We ran r2SCAN on zirconium oxide (ZrO2) (space group P42/nmc, No. 137) (tetragonal phase, tensile loading in the [100] direction, all other stress components relaxed) (remark: past the first instability in r2SCAN) and found that its relative change in volume ΔV/V0 under 32.5% tensile strain is 28.2 %, its relative change in volume ΔV/V0 under 35% tensile strain is 30.3 %, its relative change in volume ΔV/V0 under 37.5% tensile strain is 32.6 % and its relative change in volume ΔV/V0 under 40% tensile strain is 34.7 %.
When an La atom dissolved interstitially in amorphous La2Si2O7 (charge state +2, ground-state site in each structural model, averaged over models) is calculated with r2SCAN (remark: this method missed its lab check; a learned potential made the glass; charge or spin leaves the guest in some cells), the distance from La to its nearest neighbor is 2.21 angstrom.
We ran optB88-vdW//rev-vdW-DF2 on SiH2I adsorbed on the Si-terminated (011) surface of MnP-type RhSi (axes b < a < c) with 12.6 Si per nm² adsorbed beforehand (surface cell area 1.58 nm²) (remark: the same calculation in rev-vdW-DF2 missed its lab check on clean surfaces; the search may have missed a lower arrangement of the layer) and found that its E_f [SiH4(g)/HI(g)/H2(g) reference] is -1.61 eV and its shift in adsorption energy vs. the clean surface (positive if weaker) is 0.62 eV.
When the silicon–hafnium complex (Si_Al–Hf_Al) in θ-aluminium oxide (charge +1, spin 1/2, on the Al site with 4 O at a mean 1.77 Å and the Al site with 6 O at a mean 1.93 Å, about Cs symmetry, nucleus: O with 1 Si at 1.63 Å and 2 Al at 1.97 Å, 3.4 Å from the atom with the most spin) is calculated with PBEsol on HSE06 geometries (remark: this charge is never the stable one), the isotropic ¹⁷O hyperfine constant A_iso is -37.9 MHz, the ¹⁷O dipolar hyperfine coupling T (A∥ = a_iso + 2T) is -2.06 MHz, the oxygen-17 quadrupole coupling constant (QCC) is -3.62 MHz and the spin density integrated over the atom's Voronoi cell is 0.038 electrons.